Computed values

compound & space group & theory & remark & highest-frequency Γ mode without LO–TO splitting [cm⁻¹] \\
\hline
RuTi3 & Fm-3m, no. 225 & PBEsol & without LO-TO splitting & 235 \\
Pd3Pt4 & Immm, no. 71 & PBEsol & without LO-TO splitting & 211 \\
BiBr6CsSr & P312, no. 149 & r²SCAN & without LO-TO splitting & 159 \\
CdCrIO6 & P312, no. 149 & PET-OMat-S (machine-learned potential) & not the ground state; without LO-TO splitting & 644 \\
CoTi4Zr & P4/mmm, no. 123 & EAM (force field) & doubtful: it relaxed to a cell whose proportions differ from the given one's by over 8%; without LO-TO splitting & 271 \\
Ga2Ge4La3 & C2/m, no. 12 & PBEsol & without LO-TO splitting & 223 \\
NbWO4 & I41md & PBEsol & without LO-TO splitting & 789 \\
Al2LaMgPt2 & P-3m1, no. 164 & MACE-MPA-0 (machine-learned potential) & without LO-TO splitting & 309 \\